CaCuSn (P31m), neutral Ca vacancy, 27-atom host supercell, chemical potentials taken from the elemental phases
functional: HSE06
remark: doubtful: it includes the strain energy of another functional's geometry
ΔE$_{f}$: 2.29 eV

K$_{2}$MnCl$_{4}$Br$_{2}$ (I4/mmm), In atom occupying a Mn lattice site, 1 in every 4 substituted
functional: HSE06
calculated largest spacing between adjacent energy levels near the Fermi level: 1.388 eV
calculated occupied-unoccupied gap: 0.000 eV
net spin magnetisation per cell: 8 μ_B
largest atomic spin magnetic moment: 3.329 μ_B

Zr$_{3}$CoNi$_{2}$Al$_{3}$ (P$\bar{6}$2m), (10$\bar{1}$0) surface plane, 17.6-Å-thick slab
functional: PBEsol
D(E) averaged from about 0.2 eV below to about 0.2 eV above E$_{F}$: 0.800 states/eV per atom

SrIn$_{4}$Ga$_{3}$ (P4/mmm), Tl atom occupying a Ga lattice site (5-fold site), 1 in every 12 substituted
functional: r2SCAN+SOC
D(E) averaged from about 0.4 eV below to about 0.4 eV above E$_{F}$: 0.319 states/eV per atom

niobium(II) sulfide (NbS) (P3m1), Zr atom occupying a Nb lattice site, 1 in every 18 substituted
functional: r2SCAN
lattice parameter a: 3.309 Å
c-axis lattice parameter: 3.321 Å
average distance from the impurity site to the 6 nearest atoms: 2.560 Å
ΔV/V (per-atom volumes): 0.770 %

NiCuAl2 (Fm-3m), (110) surface, 10.3 Å film
functional: PBEsol
surface energy per unit area: 1.49 J/m²

ordered In$_{0.6}$Ga$_{0.4}$N (Imm2), neutral In vacancy (site 2 of 2), 30-atom host supercell, chemical potentials taken from the elemental phases
functional: AM05
remark: doubtful: it includes the strain energy of another functional's geometry
ΔE$_{f}$: 6.14 eV

Ni$_{2}$TlSe$_{2}$ (I4/mmm), (101) surface plane, 3.7-Å-thick slab
functional: PBEsol
surface energy per unit area: 0.50 J/m²

Zr$_{3}$Ni$_{2}$Si$_{4}$ (C2/m)
functional: r2SCAN
closest atom–atom distance: 2.222 Å

InGa4N2As3 (R3m), (11-20) surface, 5.6 Å film
functional: PBEsol
remark: doubtful: the cell's symmetry or starting geometry may have kept it from a lower structure
electron affinity (EA): 4.46 eV

BaSr$_{5}$O$_{6}$ (C2/m)
functional: SevenNet-l3i5 (machine-learned potential)
remark: without LO-TO splitting
highest Γ-point phonon frequency: 405 cm-1

Ca$_{6}$Ag$_{16}$N (Im$\bar{3}$m), Zr atom occupying a Ca lattice site, 1 in every 12 substituted
functional: HSE06
D(E) averaged from about 0.4 eV below to about 0.4 eV above E$_{F}$: 0.343 states/eV per atom